DFT results

Calculations on GaInSc$_{2}$N$_{4}$ in Ima2 with HSE06 yield a volume per atom of 13.9 A^3/atom.
With r²SCANh, we obtain for InYBi$_{2}$O$_{6}$ in Pc a calculated minimum direct energy gap of 4.294 eV.
Calculations on V$_{2}$SnHf$_{2}$Te$_{10}$ in P$\bar{3}$m1 with r²SCAN+rVV10 yield a density of states within about 0.4 eV of the Fermi energy of 0.492 states/eV per atom, a spin polarization near E$_{F}$ of 46.11 % and a max. atomic spin moment m$_{s}$ of 1.781 μ_B.
With PBEsol, we obtain for CrTi$_{2}$ in I4/mmm (+3% biaxial strain in the (001) plane, other dimensions held) a density of states within about 0.2 eV of the Fermi energy of 1.825 states/eV per atom, a mean magnitude of the group velocity on the Fermi surface of 2.308 10⁵ m/s, a strain energy of 26.81 meV atom⁻¹ and a mean biaxial stress (tension positive) of 9.143 GPa.
With MS0, we obtain for Cu$_{2}$PbO$_{3}$ in Pmmn a calculated E$_{g}$ of 0.00 eV.
Calculations on CuAuMn$_{2}$N in P4/mmm with r²SCAN yield a magnetization M of 0.00 Bohr magnetons per atom.
Calculations on InSc2Al4N7 in R3m with r²SCAN yield a heat of formation of -1.39 eV atom⁻¹.
Calculations on Ta$_{2}$ZrSiC$_{4}$ in P3m1 with LDA yield a calculated E$_{g}$ of 0.00 eV.
Calculations on ZnAuPd$_{3}$ in C2/c with PET-OMat-S (machine-learned potential) yield a compression modulus of 145 GPa.
With AM05, we obtain for TaLaP$_{2}$ in R$\bar{3}$m a volume per atom of 19.9 A^3/atom.
Calculations on ScGeSbSe$_{4}$ in R3m with r²SCAN+rVV10 yield a calculated minimum direct energy gap of 0.328 eV.
With PBEsol, we obtain for AlHgZr$_{2}$ in P4/mmm a density of states within about 0.2 eV of the Fermi energy of 0.723 states/eV per atom, a mean magnitude of the group velocity on the Fermi surface of 4.000 10⁵ m/s, a G$_{VRH}$ of 47.63 GPa, an E$_{VRH}$ of 125.3 GPa, a c$_{11}$ of 149.1 GPa and a c$_{12}$ of 93.10 GPa.
Calculations on Al$_{2}$IrCoBe$_{8}$ in P$\bar{4}$m2 (at 6 GPa) with HSE06 yield a photon energy at which the absorption coefficient reaches 10 μm⁻¹ of 1.471 eV, an optical reflectivity at a wavelength of 589 nm of 43.22 %, a n at 589 nm of 4.524, an Im(ñ) at 589 nm of 1.166, a n at 193 nm of 2.450 and an Im(ñ) at 193 nm of 2.457.
With r²SCAN, we obtain for chalcopyrite cadmium germanium diarsenide (-1.2% biaxial strain in the (100) plane) (remark: doubtful: the gap is so narrow that the bands may be crossed or inverted) a calculated E$_{g}$ of 0.12 eV. When unstrained CdGeAs2 (chalcopyrite, I-42d) is measured, the band gap is 0.53 eV (298 K).
With r²SCAN, we obtain for CoMn$_{4}$Ta$_{5}$ in P4/mmm (at 16 GPa) an optical reflectivity at a wavelength of 589 nm of 55.93 %, a n at 589 nm of 5.000, an Im(ñ) at 589 nm of 3.063, a n at 193 nm of 1.544 and an Im(ñ) at 193 nm of 3.205.
Calculations on Bi$_{2}$CoZr$_{3}$Hf$_{3}$ in P$\bar{6}$2m (+0.5% biaxial strain in the (0001) plane) with PBEsol yield a calculated E$_{g}$ of 0.00 eV.
With rVV10, we obtain for CBr$_{2}$S$_{4}$ in Pna2$_{1}$ a volume per atom of 23.9 A^3/atom.
Calculations on ZnCd$_{3}$S$_{2}$Te$_{2}$ in R3m (+0.5% biaxial strain in the (0001) plane) with r²SCAN yield a strain energy of 0.413 meV atom⁻¹ and a mean biaxial stress (tension positive) of 0.457 GPa.
With r²SCAN, we obtain for OsBe$_{4}$Ge in F$\bar{4}$3m a heat of formation of -0.18 eV atom⁻¹.
Calculations on CrFePt6 in P4/mmm (-1.6% biaxial strain in the (110) plane) with PBEsol+DMFT yield a highest long-lived on-site d-electron moment in the paramagnetic (PM) phase of 3.517 μ_B and a max. d-shell μ$_{inst}$ of 3.762 μ_B.
Calculations on Pb$_{2}$STe in P4/mmm with SevenNet-l3i5 (machine-learned potential) yield a c$_{44}$ of 10.91 GPa, a polycrystalline Poisson's ratio ν (Hill average) of 0.289, a longitudinal wave speed c$_{L}$ in a polycrystal of 2.966 km s⁻¹, a polycrystalline shear wave velocity of 1.617 km s⁻¹ and a Debye temperature (elastic) of 170.0 K.
Calculations on AuSbAs in P2$_{1}$3 (at 1 GPa) with HSE06 yield a calculated E$_{g}$ of 0.00 eV.
Calculations on Ba2BiBr in R-3m with rSCAN yield a heat of formation of -1.72 eV atom⁻¹.
Calculations on RhCoAgF$_{6}$ in P312 with PBEsol+U yield a max. atomic spin moment m$_{s}$ of 2.717 μ_B.
Calculations on NbRu4Al3 in Cmmm (-0.8% biaxial strain in the (100) plane) with PBEsol yield a volume per atom of 13.6 A^3/atom.
Calculations on SnAuCu$_{2}$ in P4/mmm with LDA yield a density of states within about 0.2 eV of the Fermi energy of 0.306 states/eV per atom.
With HSE06, we obtain for AuAgRh$_{2}$Ba$_{4}$N$_{2}$ in P4/mmm (P4/mmm order with 100% unlike pairs) a density of states within about 0.4 eV of the Fermi energy of 0.341 states/eV per atom.
With PBEsol+DMFT, we obtain for FeRhMnHf in P4$_{2}$22 a calculated E$_{g}$ of 0.00 eV.
Calculations on NiTiCl$_{6}$ in P$\bar{3}$1m with r²SCAN+rVV10 yield a heat of formation of -1.55 eV atom⁻¹.
With PBEsol+DMFT, we obtain for In$_{6}$CoMn$_{5}$ in Immm a highest long-lived on-site d-electron moment in the paramagnetic (PM) phase of 3.072 μ_B and a max. d-shell μ$_{inst}$ of 3.325 μ_B.
With HSE06, we obtain for AlRh$_{2}$Ta in P4/mmm a compression modulus of 244 GPa.
With HSE06, we obtain for Cd5SSeTe3 in R3m (lattice fixed to that of Hg5SSeTe3) a calculated minimum direct energy gap of 0.966 eV.